We ran ωB97X-D3(BJ) on the homogeneous gas reaction in which Pt(PF$_3$)$_3$ oxidatively adds H$_2$O to afford PtH(OH)(PF$_3$)$_3$ (remark: a species has a lower, rearranged form) and found that its d(O–H) of the broken bond in the product is 3.66 angstrom, its residual O···H Mayer bond order in the product after cleavage of that bond is 0.10, its newly formed Pt–O bond distance in the product is 2.09 angstrom, its Mayer bond order of the new Pt-O bond in the product is 0.60, its newly formed Pt–H bond distance in the product is 1.58 angstrom and its Mayer bond order of the new Pt-H bond in the product is 0.81.
When the transition state of the gas-phase oxidative addition Ru(Me-amd)2(CO) + H2O → RuH(Me-amd)2(OH)(CO) (singlet path; Me-amd: N,N'-dimethylacetamidinate) is calculated with ωB97X-D3(BJ), the length of the breaking O–H bond is 1.67 angstrom, the MBO(O–H) for the breaking bond is 0.16, the incipient Ru–O bond distance is 2.11 angstrom, the Mayer bond order (MBO) of the Ru–O bond being formed is 0.70, the incipient Ru–H bond distance is 1.54 angstrom and the Mayer bond order (MBO) of the Ru–H bond being formed is 0.76.
We ran ωB97X-D3(BJ) on the gas-phase Ir(CH$_2$CHCH$_2$)(CO)$_3$ + H$_2$O → IrH(CH$_2$CHCH$_2$)(OH)(CO)$_3$ oxidative addition transition state (on the singlet potential energy surface) and found that its length of the breaking O–H bond is 1.40 angstrom, its MBO(O–H) for the breaking bond is 0.37, its incipient Ir–O bond distance is 2.14 angstrom, its Mayer bond order (MBO) of the Ir–O bond being formed is 0.49, its incipient Ir–H bond distance is 1.66 angstrom and its Mayer bond order (MBO) of the Ir–H bond being formed is 0.54.
We ran ωB97X-D3(BJ) on the pre-reaction complex of the gas-phase oxidative addition IrCl(CO)$_2$ + H$_2$O → IrH(OH)Cl(CO)$_2$ (calculated as a singlet) and found that its length of the O–H bond that is cleaved in the reaction is 0.98 angstrom, its Mayer bond order of the O–H bond broken in the reaction is 0.92, its r(Ir–O) for the bond made in the reaction is 2.16 angstrom, its Mayer bond order of the new Ir–O bond made by the reaction is 0.35, its r(Ir–H) for the bond made in the reaction is 2.49 angstrom and its Mayer bond order of the new Ir–H bond made by the reaction is 0.00.